Within r²SCAN, Cr$_2$Sc$_2$Ca$_3$As$_2$O$_5$ (I4/mmm, No. 139) is found to have a net moment of 0.0 μB/atom. Within TASK, Mg4MnCd3S4Te4 (Cm) is found to have a net moment of 0.3 μB/atom. MnScSe$_3$ (Pnma, No. 62) was studied in r²SCAN, where its net moment equals 0.8 μB/atom. Ni$_6$PdIr$_2$Fe$_3$ (Pmm2, No. 25) (-2.4% biaxial strain in the (001) plane) was studied in PBEsol, where its net moment equals 1.1 μB/atom.